First-principles data

compound; space group; theory; result
Ni4Rh2Zn; C2/m; r2SCAN; "site moments (Rh) 0.72 μB; site moments (Zn) -0.03 μB"
Ca2GaGeN; P21/m; r2SCAN; "shear modulus 42.8 GPa; Young's modulus 104 GPa; Poisson ratio 0.22; density 3.89 g/cm³; hydrostatic bulk modulus 58.6 GPa; universal anisotropy index 0.50"
monoclinic radium molybdenum fluoride (Ra₂MoF₈); C2/m, No. 12; r2SCAN+U; "field gradient Vzz (Ra) 26.9 ×10²¹ V/m²; field gradient's asymmetry (Ra) 0.10; field gradient Vzz (Mo) -13.7 ×10²¹ V/m²; field gradient's asymmetry (Mo) 0.78; quadrupole coupling size (Mo) 7.28 MHz; highest NQR line (Mo) 2.00 MHz"
trigonal iridium silicide (Ir₃Si₂); P3̄m1, No. 164; r2SCAN; "interband ε2 (3 eV) 13; interband ε2 (5 eV) 8.9"
LaAu3Te3; R-3; r2SCAN+rVV10; states at the Fermi level 0.023 per eV per atom
rhombohedral NaCu₂SbCl₆; R3̄, No. 148; r2SCAN+rVV10; "mean Bader basin volume (Na) 8.9 Å³; mean Bader basin volume (Cu) 16.4 Å³; mean Bader basin volume (Sb) 18.9 Å³; mean Bader basin volume (Cl) 29.4 Å³"
trigonal silver manganese titanium sulfide (Ag₂MnTi₂S₆); P3̄1m, No. 162; r2SCAN; "elastic constant (C11) 114 GPa; elastic constant (C12) 47.8 GPa; elastic constant (C13) 35.4 GPa; elastic constant (C33) 93.0 GPa; elastic constant (C44) 7.0 GPa; elastic constant (C15) -1.0 GPa"
tetragonal Cu₃GeO₄; I4̄2m, No. 121; r2SCAN+U; "plasma frequency 0.54 eV; rms Fermi velocity 0.94 ×10⁵ m/s; resistivity times mean free path 169 ×10⁻¹⁶ Ω m²; lowest plasma frequency 0.46 eV; highest plasma frequency 0.58 eV; resistivity times mean free path along best axis 157 ×10⁻¹⁶ Ω m²"